Calculated properties

| formula | symmetry | functional | result |
|---|---|---|---|
| ordered AgSe0.5S1.5 | Cc | hybrid DFT (HSE06) | calculated energy band gap 2.28 eV |
| Ir1 Mg1 Sb1 | F-43m | DFT (r2SCAN) | unscreened intraband plasma energy 6.51 eV; lowest bulk plasmon energy 3.36 eV; width of the transparency window above the plasmon 0.00 eV; plasmonic quality factor −ε1/ε2 at 633 nm 0.23; solar absorptance αs (opaque) 35 %; luminous transmittance of a 10 nm thick film 39 % |
| Nb1 Pt1 Rh2 | P4/mmm | DFT (r2SCAN) | Nb 4d PDOS at EF (states/eV/Nb atom) 0.27; Rh 4d PDOS at EF (states/eV/Rh atom) 0.93; Pt 5d PDOS at EF (states/eV/Pt atom) 0.61 |
| F5 O7 V6 | P1 | r2SCAN+U | hull distance 30 meV per atom; mass density 4.41 g/cm3 |